First-principles data

A neutral Cd vacancy (V_Cd) (site 1 of 8) in ordered CdS₀.₃₇₅Se₀.₆₂₅ (P3m1) (48-atom supercell, referenced to the pure elements) was studied in DFT-PBEsol (remark: doubtful), where its defect formation energy equals 3.75 eV.
A 2D sheet of As₂F₁₂Zn (P1̄) (N = 2 layers) was studied in HSE06+D3, where its electron affinity equals 5.62 eV.
Within HISS, Au on the Nb site (Au_Nb) in Co₂Nb (Fd3̄m) (substituted fraction x = 1/8) is found to have a spin polarization P close to the Fermi level of 18.87 % and a maximum local spin moment of 2.185 Bohr magnetons.
Cu substituting for Zn in CdZn2S2Te (Imm2) (25% Cu) was studied in DFT-r2SCAN, where its lattice parameter a equals 3.870 Å, its b equals 12.37 Å, its length of lattice vector c equals 5.861 Å, its mean distance between the dopant and its 4 nearest neighbours equals 2.370 Å and its lattice volume change on a per-atom basis equals -2.778 %.
The (001) surface of Ti2Nb3N5 (C2/m) (4.8 Å film) was studied in DFT-HSE06, where its mean density of states in a window of roughly ±0.2 eV centred on E_F equals 0.382 states/eV per atom.
Within r2SCAN+SOC, GaHfSc₂ (P4/mmm) (remark: doubtful) is found to have an average Fermi velocity of 3.000 10⁵ m/s.
Within DFT-PBEsol, the (110) surface of MnFe8 (I4/mmm) (5.9 Å film) is found to have a work function Φ of 5.00 eV.
Within DFT-PBEsol, F₅Fr₂OV (I4mm) is found to have a conduction-band effective mass of 7.85 m0.
Within HSE06+D3(BJ), cinnabar-type HgSe (P3221) is found to have a theoretical largest gap near E_F of 1.473 eV and a theoretical energy separation between the highest filled and lowest empty states of 1.473 eV. Experiment gives HgSe (F-43m) a band gap of 0.0 eV (zero-gap material).
Within r2SCAN+D3(BJ)-ATM+SOC, a neutral Sb vacancy (V_Sb) (next to 4 Ga) in ordered Ga₀.₅Al₀.₅Sb (P4̄m2) (48-atom supercell, referenced to the pure elements) (remark: doubtful: it includes the strain energy of another functional's geometry) is found to have a defect formation energy of 3.53 eV.
the CuPt₂Y (100) surface (I4/mmm) (10.2 Å thick layer) was studied in HSE03, where its work function Φ equals 3.65 eV.
Within EAM (force field), Co2NiCu (I-4m2) is found to have an elastic stiffness coefficient c44 of 105.7 GPa, a Poisson's ratio (Hill) of 0.319, a longitudinal wave speed c_L in a polycrystal of 5.391 km/s, an isotropic aggregate V_S of 2.780 km/s and a Debye temperature (elastic) of 413.9 K.
Within DFT (LDA), the CN₂Sc₆ (100) surface (C2/m) (13.7 Å thick layer) (remark: doubtful: it includes the strain energy of another functional's geometry) is found to have a γ_surf of 1.43 J m-2.
F on the O site (F_O) (site 1 of 5) in CoC₁₄N₂H₁₈O₅ (Pm) (substituted fraction x = 1/5) was studied in DFT-HSE06, where its theoretical energy separation between the highest filled and lowest empty states equals 1.456 eV, its net spin magnetisation per cell equals 2 Bohr magnetons and its maximum local spin moment equals 2.612 Bohr magnetons.
Within DFT-HSE06, Se on the Sn site (Se_Sn) in chalcopyrite CdP₂Sn (I4̄2d) (substituted fraction x = 1/8) is found to have a lattice parameter a of 5.936 Å, a length of lattice vector c of 11.59 Å, a mean distance between the dopant and its 4 nearest neighbours of 2.530 Å and a lattice volume change on a per-atom basis of 0.101 %.
KHBr2 (P63/mmc) was studied in DFT-r2SCAN, where its harmonic mean of the directional hole effective masses equals 1.524 m0.
Sr substituting for Rb (site 1 of 3) in Rb3KAu2Sb2 (Pm) (1 in 12) was studied in r2SCAN+SOC (remark: doubtful: it includes the strain energy of another functional's geometry), where its substitution energy equals 0.36 eV.
Within DFT-PBEsol, a sheet of In2AlGaS3Se (remark: doubtful) is found to have an electron affinity of 4.17 eV.
the Ag₅Ba₃ (010) surface (Cmcm) (11.6 Å thick layer) was studied in DFT-PBEsol, where its mean NN distance equals 2.992 Å, its film thickness (nucleus to nucleus) equals 9.399 Å and its minimum interatomic distance equals 2.734 Å.
Ir on the Co site (Ir_Co) in Co₃CuS₈ (R3̄) (substituted fraction x = 1/6) was studied in DFT (LDA), where its mean density of states in a window of roughly ±0.4 eV centred on E_F equals 0.545 states/eV per atom, its net spin magnetisation per cell equals 0.001 Bohr magnetons and its maximum local spin moment equals 0.003 Bohr magnetons.
Within DFT-r2SCAN, Se on the S site (Se_S) in Pd₃S₄ (Fd3̄m) (substituted fraction x = 1/32) is found to have a substitution energy of 0.10 eV.
the Ge₃IrSr (100) surface (I4mm) (6.7 Å thick layer) was studied in r2SCAN+SOC, where its mean density of states in a window of roughly ±0.2 eV centred on E_F equals 0.524 states/eV per atom.
the Al₅AuIrLa (010) surface (Imm2) (11.0 Å thick layer) was studied in BLYP, where its work function Φ equals 3.27 eV.
Cd2Zn3Te5 (Cm) was studied in DFT-r2SCAN, where its lattice parameter a equals 14.77 Å, its b equals 4.430 Å and its length of lattice vector c equals 10.90 Å.